Q: What does TASK on r2SCAN geometries give for bulk GaSb (F-43m) in which 3.12% of the antimony sites are occupied by selenium (impurity density 5.5×10²⁰ cm⁻³) (periodic array of neutral dopants, at the undoped r2SCAN+rVV10 lattice, no spin-orbit coupling) (remark: not checked against measurements)?
A: The energy of the conduction valley at L relative to the band edge (undoped host) is 0.225 eV, the change on doping in the energy of the conduction valley at L relative to the band edge is 0.061 eV, the energy of the conduction valley at 0.81 of the way from Γ to X relative to the band edge (undoped host) is 0.684 eV and the change on doping in the energy of the conduction valley at 0.81 of the way from Γ to X relative to the band edge is 0.109 eV.

Task: estimate the LAK on r2SCAN geometries result for SiGe (F-43m) with Se on 3.12% of the Ge sites (7.3×10²⁰ cm⁻³) (ordered alloy, periodic array of neutral dopants, at the undoped r2SCAN lattice, no spin-orbit coupling) (remark: not checked against measurements; its carriers are neither clearly free nor bound).
Answer: energy of the conduction valley at L relative to the band edge (undoped host) 0.451 eV

Q: What does r2SCAN give for bulk SiGe (F-43m) in which 3.12% of the silicon sites are occupied by magnesium (impurity density 7.3×10²⁰ cm⁻³) (ordered alloy, periodic array of neutral dopants, at the undoped r2SCAN lattice, no spin-orbit coupling) (remark: not checked against measurements)?
A: The energy of the conduction valley at L relative to the band edge (undoped host) is 0.421 eV and the change on doping in the energy of the conduction valley at L relative to the band edge is 0.016 eV.

Task: estimate the r2SCAN result for bulk SiGe (F-43m) in which 1.56% of the silicon sites are occupied by oxygen (impurity density 3.7×10²⁰ cm⁻³) (ordered alloy, periodic array of neutral dopants, at the undoped r2SCAN lattice, site symmetry 3m, no spin-orbit coupling) (remark: not checked against measurements; another form is close in energy, and other methods may prefer it).
Answer: energy of the conduction valley at L relative to the band edge (undoped host) 0.421 eV and change on doping in the energy of the conduction valley at L relative to the band edge -0.038 eV